Simulation summary

Calculations on Cd4As7P (P1) with PBEsol yield a volume of 26.5 Å3/atom.